HSE06 ΔSCF gives a Zr atom (bonded to 6 O at 2.04 to 2.16 Å; 2.4 Å from the defect's centre; 2.8 Å into the amorphous ZrO2 from the interface) at an O vacancy (charge +2; 1.9 Å into the amorphous ZrO2 from the interface) in a stack of amorphous ZrO2 on amorphous Al2O3 (remark: atoms' shifts narrowly missed their lab check; one small model of the interface; includes a wider rearrangement of the stack; atoms move off their sites; the defect has rebonded away from its first site) a ΔBE(Zr 3d) vs. the interior mean of defect-free amorphous ZrO2 of 0.59 eV.